Q: What does r²SCAN+rVV10 shifted to the HSE06 gap give for Hf3ZrS8 (R-3m)?
A: The refractive index at 589 nm (across c) is 3.31 and the refractive index at 589 nm (along c) is 2.72.

Q: What does r2SCAN give for Mg4AgZn3 (R-3m)?
A: The bulk modulus is 61 GPa.